DFT results

Calculations on Hf2SiN4 (space group I-42d) (+2.4% biaxial strain in the (001) plane) with DFT-PBE yield a reciprocal of the direction-averaged inverse hole effective mass of 0.980 m_0 and a mean biaxial stress (tension positive) of 8.369 GPa.